Calculated properties

r²SCAN predicts that orthorhombic C3O2 [Cmce] has a conduction-band effective mass of 1.52 m_0.